{"formula": "Hf2ZrCN2", "sg": "C2", "case": "(001)-plane biaxial strain: -2.4%", "xc": "SevenNet-0 (machine-learned potential)", "energy difference ΔE with respect to the unstrained lattice [meV atom⁻¹]": 17.30, "average of the two in-plane principal stresses (tension taken as positive) [GPa]": -9.759}
{"formula": "ordered W0.25Mo0.75SSe", "sg": "P3m1", "case": "uniaxially strained by +3% along [11-20], zero transverse strain", "xc": "PET-MAD-S 1.6+D3(BJ) (machine-learned potential)", "energy difference ΔE with respect to the unstrained lattice [meV atom⁻¹]": 10.04, "longitudinal stress in uniaxial tension (+) or compression (−) [GPa]": 5.490}
{"formula": "TaSnS2", "sg": "P6_3/mmc", "case": "(0001) plane strained biaxially by +2%, remaining dimensions unchanged", "xc": "PET-MAD-S 1.6 (machine-learned potential)", "energy difference ΔE with respect to the unstrained lattice [meV atom⁻¹]": 10.00, "average of the two in-plane principal stresses (tension taken as positive) [GPa]": 3.688}
{"formula": "Ba2PbTiO6", "sg": "Pmm2", "case": "uniaxial strain ∥ [100]: -3.6%", "xc": "r²SCAN", "energy difference ΔE with respect to the unstrained lattice [meV atom⁻¹]": 13.75, "longitudinal stress in uniaxial tension (+) or compression (−) [GPa]": -7.626}
{"formula": "rutile SnO2", "sg": "P4_2/mnm", "case": "(001) plane strained biaxially by +1.6%, remaining dimensions unchanged", "xc": "PBEsol", "energy difference ΔE with respect to the unstrained lattice [meV atom⁻¹]": 6.580, "average of the two in-plane principal stresses (tension taken as positive) [GPa]": 5.624}
{"formula": "Y2O3", "sg": "P-42_1c", "case": "(110) plane strained biaxially by +2.4%, remaining dimensions unchanged", "xc": "PBEsol", "energy difference ΔE with respect to the unstrained lattice [meV atom⁻¹]": 9.306, "average of the two in-plane principal stresses (tension taken as positive) [GPa]": 3.820}
{"formula": "AgCuBr2", "sg": "R3m", "case": "uniaxially strained by +2.25% along [0001], zero transverse strain", "xc": "revPBE", "energy difference ΔE with respect to the unstrained lattice [meV atom⁻¹]": 2.245, "longitudinal stress in uniaxial tension (+) or compression (−) [GPa]": 1.043}
{"formula": "ordered W0.5Mo0.5S1.5Se0.5", "case": "2D form, uniaxial strain of +0.8% in the sheet plane, transverse to the shortest primitive vector", "xc": "Stillinger-Weber (force field)", "energy difference ΔE with respect to the unstrained lattice [meV atom⁻¹]": 0.627, "2D uniaxial stress σ (positive in tension) [N/m]": 0.860}